r2SCAN meta-GGA gives a two-dimensional structure of SnSeTe (remark: doubtful) a WF of 5.3 eV.
DFT (PBEsol) predicts that chalcopyrite CuGaSe₂ (uniaxial strain ∥ [001]: -1%) has a frequency of the lowest Γ-point optical mode (negative values denote imaginary frequencies) of 62.38 1/cm.
MACE-MPA-0 (machine-learned potential) gives B1 ScS ((001)-plane biaxial strain: +2%) a strain energy Es of 11.14 meV atom⁻¹ and a mean biaxial stress (tension positive) of 4.675 GPa.
DFT-LDA gives Pt2Ge in P63/mmc (at 15 GPa) a calculated band-gap energy of 0.0 eV.
RPBE predicts that the V-W compound VW₂ in Fmmm, #69 ((001)-plane biaxial strain: -0.8%) has a DOS near EF (about ±0.2 eV) of 0.591 states/eV per atom, a mean Fermi speed of 5.848 10⁵ m/s, a strain energy Es of 2.752 meV atom⁻¹ and a mean biaxial stress (tension positive) of -3.492 GPa.
PET-MAD-S 1.6 (machine-learned potential) gives the Li-Ag-Sn compound LiAg₅Sn₂ in Pm, #6 a B0 of 68 GPa.
r2SCAN+rVV10 predicts that the hafnium nitride Hf₃N₂ in R3m, #160 has a volume of 14 Å³ per atom.
DFT (PBE) gives InGa₂As₂Sb in Imm2, #44 (remark: doubtful: it includes the strain energy of another functional's geometry) a formation energy from the elements of -0.2 eV/atom.
MACE-MPA-0 (machine-learned potential) predicts that the tin silicide SnSi₇ in P4̄3m, #215 ((001)-plane biaxial strain: +1%) (remark: without LO-TO splitting) has a maximum zone-center phonon frequency (no LO-TO splitting) of 415 1/cm.
DFT (PBE) predicts that double perovskite Ba₂ScNbO₆ (remark: without LO-TO splitting) has a maximum zone-center phonon frequency (no LO-TO splitting) of 760 1/cm.
Experiment gives SiO2 (stishovite (rutile structure), P42/mnm) at ambient pressure a C11 of 453 GPa (298 K) and a C12 of 211 GPa (298 K). Experiment gives SiO2 (stishovite, P42/mnm) at ambient pressure a shear modulus of 220 GPa and a Young's modulus of 536.2 GPa. PBE+D3(BJ) gives stishovite (SiO2) in P42/mnm (at 8 GPa) a hole effective mass (harmonic mean over directions) of 1.216 m0, a Hill-averaged shear modulus GH of 219.8 GPa, a Hill-averaged Young's modulus of 538.2 GPa, an elastic stiffness coefficient c11 of 458.8 GPa and an elastic stiffness coefficient c12 of 249.2 GPa.
PBE+D3 gives the copper indium aluminum oxide Cu₂InAlO₄ in P6̄m2, #187 (under an applied pressure of 6 GPa) (remark: doubtful: the differences between the cells may be largely numerical noise or rounding) a hole effective mass (harmonic mean over directions) of 1.412 m0.
r2SCAN meta-GGA gives SnGeS₂ in Pm, #6 a calculated Eg (direct) of 0.999 eV.
DFT-LDA gives GeSi2O6 in C222 (-1.6% uniaxial strain along [100]) a calculated band-gap energy of 4.2 eV.
DFT (PBE) gives SnAs₂Se₄ in I4̄m2, #119 a formation energy from the elements of -0.1 eV/atom.
PET-OMat-S (machine-learned potential) gives the barium strontium titanium oxide BaSrTi₂O₆ in Pmm2, #25 a volume of 13 Å³ per atom.